Simulation summary

| compound | symmetry | method | result |
|---|---|---|---|
| Pd9Sc2Ca | P4/mmm | r2SCAN | Sc 3d orbital occupancy per atom 1.7; occupied Sc 3d band centre relative to EF -2.63 eV; Pd 4d orbital occupancy per atom 9.4; occupied Pd 4d band centre relative to EF -2.57 eV |
| GaPd4Sc2Si | Amm2 | r2SCAN | Ga 4p orbital occupancy per atom 2.3; occupied Ga 4p band centre relative to EF -3.26 eV; Si 3p orbital occupancy per atom 2.9; occupied Si 3p band centre relative to EF -3.95 eV |
| Rb4GeP4S12 | C2/c | r2SCAN+rVV10 | S 3p orbital occupancy per atom 4.6; normalized first moment of the occupied S 3p projected density of states about the VBM -2.05 eV |
| V2Bi4O11 | P2/c | r2SCAN | O 2p orbital occupancy per atom 4.9; normalized first moment of the occupied O 2p projected density of states about the VBM -2.69 eV |
| In2LaS4 | Cmcm | r2SCAN | La 5d orbital occupancy per atom 1.7; La 4f orbital occupancy per atom 0.2; occupied La 4f band centre relative to EF -3.25 eV; In 5s orbital occupancy per atom 1.1; occupied In 5s band centre relative to EF -6.06 eV; In 5p orbital occupancy per atom 1.4 |
| C14H12Cl2N2O2Os | C2/c | r2SCAN+rVV10 | N 2p orbital occupancy per atom 3.4; normalized first moment of the occupied N 2p projected density of states about the VBM -5.31 eV; H 1s orbital occupancy per atom 0.7; normalized first moment of the occupied H 1s projected density of states about the VBM -5.56 eV; Os 5d orbital occupancy per atom 6.5; normalized first moment of the occupied Os 5d projected density of states about the VBM -2.73 eV |
| VCdBiO5 | Pna21 | r2SCAN | Bi 6s orbital occupancy per atom 1.7; normalized first moment of the occupied Bi 6s projected density of states about the VBM -7.88 eV; Bi 6p orbital occupancy per atom 1.3; normalized first moment of the occupied Bi 6p projected density of states about the VBM -3.40 eV; Cd 4d orbital occupancy per atom 9.9; normalized first moment of the occupied Cd 4d projected density of states about the VBM -6.43 eV |
| hexagonal CrK2F6 | - | r2SCAN+U | K 3p orbital occupancy per atom 6.0; normalized first moment of the occupied K 3p projected density of states about the VBM -10.60 eV; Cr 3d orbital occupancy per atom 3.7; normalized first moment of the occupied Cr 3d projected density of states about the VBM -3.30 eV; F 2p orbital occupancy per atom 5.6; normalized first moment of the occupied F 2p projected density of states about the VBM -2.91 eV |
| RbNa3Pa4O12 | Im-3 | r2SCAN | Rb 4p orbital occupancy per atom 5.9; normalized first moment of the occupied Rb 4p projected density of states about the VBM -8.94 eV; Pa 6d orbital occupancy per atom 1.6; normalized first moment of the occupied Pa 6d projected density of states about the VBM -2.77 eV; Pa 5f orbital occupancy per atom 1.5; normalized first moment of the occupied Pa 5f projected density of states about the VBM -1.55 eV |
| ordered Ba0.75Sr0.25Si2O2N2 | P1 | r2SCAN | N 2p orbital occupancy per atom 4.6; normalized first moment of the occupied N 2p projected density of states about the VBM -3.52 eV |
| Au2SiTe3 | Cc | r2SCAN+rVV10 | Au 5d orbital occupancy per atom 9.7; normalized first moment of the occupied Au 5d projected density of states about the VBM -3.71 eV; Si 3p orbital occupancy per atom 2.5; Te 5s orbital occupancy per atom 1.8; normalized first moment of the occupied Te 5s projected density of states about the VBM -11.39 eV; Te 5p orbital occupancy per atom 4.3 |
| Sn5Ba4Ge2 | P2/m | r2SCAN | Ge 4s orbital occupancy per atom 1.5; occupied Ge 4s band centre relative to EF -8.73 eV; Ge 4p orbital occupancy per atom 3.2; occupied Ge 4p band centre relative to EF -2.84 eV |